We ran r2SCAN on Nb5Ba5O14 [P2/m] and found that its enthalpy of formation is -2.97 eV atom⁻¹.

When BaMg2AsN [Cmcm] is calculated with r2SCAN, the enthalpy of formation is -0.89 eV atom⁻¹.

We ran HSE06 on Y2Mo3O12 [C2/c] and found that its enthalpy of formation is -2.54 eV atom⁻¹.

When KGaGe [P4/nmm] is calculated with r²SCAN+rVV10, the enthalpy of formation is -0.23 eV atom⁻¹.

When Nb2Ti7Si2C8 [P-3m1] is calculated with r2SCAN, the enthalpy of formation is -0.82 eV atom⁻¹.

We ran r²SCAN+rVV10 on CuHTe [P2_13] and found that its enthalpy of formation is 0.11 eV atom⁻¹.

When Rh2PdIn2S2 [C2/m] is calculated with HSE06, the enthalpy of formation is -0.68 eV atom⁻¹.

We ran r2SCAN on PtSrO3 [Pnma] and found that its enthalpy of formation is -1.71 eV atom⁻¹.

We ran r²SCAN+rVV10 on YB3O6 [Cccm] and found that its enthalpy of formation is -2.91 eV atom⁻¹.

When Sr4ON2 [I4/mmm] is calculated with r2SCAN, the enthalpy of formation is -1.14 eV atom⁻¹.

We ran r²SCAN+U on SrMnP2O8 [C2/m] and found that its enthalpy of formation is -2.62 eV atom⁻¹.

When Na2Zr6Ta3C6O6 [C2/m] is calculated with r2SCAN, the enthalpy of formation is -1.93 eV atom⁻¹.

We ran r2SCAN on CuTb8Ag8Rb15Cl48 [R3m] and found that its enthalpy of formation is -2.06 eV atom⁻¹.

When Pd7IrNi2 [P4/mmm] is calculated with r2SCAN, the enthalpy of formation is 0.01 eV atom⁻¹.

When Sc17KSe25 [P1] is calculated with r2SCAN, the enthalpy of formation is -1.91 eV atom⁻¹.

When InKGe4Se10 [I-4] is calculated with r²SCAN+rVV10, the enthalpy of formation is -0.46 eV atom⁻¹.